| crystal | symmetry | case | functional | median phonon mean free path for heat conduction [nm] | median phonon group velocity (heat-carrying modes) [km s⁻¹] | median relaxation time τ of the heat carriers [ps] |
|---|---|---|---|---|---|---|
| Zn2Sn3O8 | P63mc | at 300 K | r²SCAN | 80 | 3.0 | 18 |
| Mn2Al4Si5O18 | Cccm | at 600 K | r2SCAN+U | 25 | 3.7 | 6.4 |
| SrYScTe4 | P2/m | at a temperature of 600 K | r2SCAN+rVV10 | 10 | 1.6 | 7.0 |
| Ta3Sn | Pm-3n | at a temperature of 300 K | r²SCAN | 13 | 2.0 | 6.1 |
| Li8CeO6 | R-3 | at a temperature of 300 K | r²SCAN | 25 | 4.0 | 5.6 |
| Li3Gd(BO3)2 | P2_1/c | at a temperature of 600 K | r²SCAN | 14 | 3.0 | 4.6 |
| Ru2Sb3P | Pm | at 600 K | r²SCAN | 29 | 2.6 | 10 |
| AlGeO3 | P-31m | at a temperature of 600 K | r²SCAN | 72 | 4.6 | 14 |
| ordered Mg0.25Cd0.5Zn0.25Se | I-4 | at a temperature of 300 K | r2SCAN+rVV10 | 140 | 2.0 | 70 |
| FeOsO4 | I4_1md | at a temperature of 600 K | r2SCAN+U | 31 | 3.2 | 8.6 |
| Na2PdF4 | P21/c | at 300 K | r²SCAN | 15 | 2.1 | 6.4 |
| Y2Cl3 | C2/m | at a temperature of 600 K | r2SCAN+rVV10 | 11 | 2.2 | 4.7 |